Calculated properties

MoWTe4 in Cmm2, orthorhombic | MS1 | calculated direct band gap: 1.068 eV
Ba4SiGe3N8 in P-4, tetragonal | DFT (PBEsol) | effective mass of electrons: 0.92 m_e
NiCrF6 in R-3, rhombohedral, oxygen dopant on a fluorine site (O_F), 1 of 24 replaced | r2SCAN meta-GGA | substitutional energy: 1.89 eV
AuCoF6 in P-1 | rMS-RPBEl | magnetic moment per atom: 0.50 Bohr magnetons per atom